Within r2SCAN-L, MoS3Sn2Te3 (P3m1, no. 156) is found to have a density of states within about 0.2 eV of the Fermi level of 0.491 states/eV per atom.
Within HSE06, Al5NbTi2 (Pmmm, no. 47) is found to have a density of states within about 0.2 eV of the Fermi level of 0.275 states/eV per atom, a shear modulus (Hill average) of 89.77 GPa, a Young's modulus (Hill average) of 217.9 GPa, a Poisson's ratio (Hill average) of 0.213, a longitudinal speed of sound in a polycrystal of 7.643 km/s and a transverse speed of sound in a polycrystal of 4.613 km/s.
Within rVV10, B2Ga (P6/mmm, no. 191) (fixed AlB2 cell) is found to have a density of states within about 0.2 eV of the Fermi level of 0.141 states/eV per atom.
GaNiRuSi (Pmmm, no. 47) (fixed RuNiGaAl cell) was studied in PBEsol, where its density of states within about 0.2 eV of the Fermi level equals 0.609 states/eV per atom, its mean Fermi velocity equals 3.592 10⁵ m/s, its largest spin moment on one atom equals 0.000 μB, its Drude plasma energy (mean over directions) equals 5.093 eV and its resistivity times mean free path, ρλ (mean over directions) equals 8.956 10⁻¹⁶ Ω m².
CrMoSi3C5 (R3m) was studied in HSE12s, where its density of states within about 0.2 eV of the Fermi level equals 0.102 states/eV per atom, its spin polarisation near the Fermi level equals 18.29 % and its largest spin moment on one atom equals 2.299 μB.
Within r2SCAN+SOC, L12 Mg3In (Pm-3m) is found to have a density of states within about 0.2 eV of the Fermi level of 0.364 states/eV per atom and a mean Fermi velocity of 10.80 10⁵ m/s.
C2Nb2Zr (Immm, no. 71) was studied in HSEsol+SOC, where its density of states within about 0.2 eV of the Fermi level equals 0.239 states/eV per atom.
Nb3Sn2V (Amm2, no. 38) (fixed HfNb3Sn2 cell) was studied in optB86b-vdW, where its density of states within about 0.2 eV of the Fermi level equals 0.570 states/eV per atom.
Within rSCAN, GaHfPdRu (I-4m2, no. 119) is found to have a density of states within about 0.2 eV of the Fermi level of 0.256 states/eV per atom and a mean Fermi velocity of 7.192 10⁵ m/s.
Within BLYP, Au5Mo (Cmmm, no. 65) (remark: not the ground state) is found to have a density of states within about 0.2 eV of the Fermi level of 0.771 states/eV per atom, a spin polarisation near the Fermi level of -15.19 % and a largest spin moment on one atom of 1.653 μB.
Within OFR2, AgPtZr (I4mm, no. 107) (fixed TiPtAg cell) is found to have a density of states within about 0.2 eV of the Fermi level of 0.382 states/eV per atom and a mean Fermi velocity of 5.430 10⁵ m/s.
AlAs4NSb4 (I-4, no. 82) was studied in rev-vdW-DF2, where its density of states within about 0.2 eV of the Fermi level equals 0.178 states/eV per atom.
HfPdPtY (F-43m, no. 216) was studied in MS2, where its density of states within about 0.2 eV of the Fermi level equals 0.804 states/eV per atom and its mean Fermi velocity equals 4.845 10⁵ m/s.
TiNiRu5 (P4/mmm) was studied in AM05, where its density of states within about 0.2 eV of the Fermi level equals 1.285 states/eV per atom.
PdTa (P4/nmm, no. 129) (biaxial ε_∥ = +3%, (001) plane) was studied in r2SCAN, where its density of states within about 0.2 eV of the Fermi level equals 0.520 states/eV per atom, its mean Fermi velocity equals 4.580 10⁵ m/s, its energy relative to the unstrained cell equals 27.58 meV/atom and its mean in-plane stress, positive in tension equals 8.796 GPa.
NiSiZn2 (I4/mmm, no. 139) (fixed NiCu2Si cell) was studied in PBEsol, where its density of states within about 0.2 eV of the Fermi level equals 0.351 states/eV per atom, its mean Fermi velocity equals 6.750 10⁵ m/s and its largest spin moment on one atom equals 0.000 μB.